Simulation summary

Calculations on LaTiIr2Ga (I-4m2) with PBEsol yield a N(E) within ~0.2 eV of EF of 0.820 states/eV per atom, a Hill shear modulus of 20.27 GPa, a polycrystalline Young's modulus (Hill) of 58.15 GPa, a second-order elastic constant C11 of 163.9 GPa, a second-order elastic constant C12 of 130.7 GPa and a second-order elastic constant C13 of 135.3 GPa.
With MS0, we obtain for SrZrPt2 (P4/mmm) a ΔEf of -0.9 eV atom⁻¹.
With HSE12s, we obtain for BaMg2Zn2 (Cmmm) a lowest zone-center optical phonon frequency (negative if imaginary) of 54.04 cm-1.
Calculations on Cs2Al2P2S (C2/m) (+2% biaxial strain in the (001) plane) with HSE12s+SOC (remark: without LO-TO splitting) yield an ω_max(Γ) of 426 cm-1.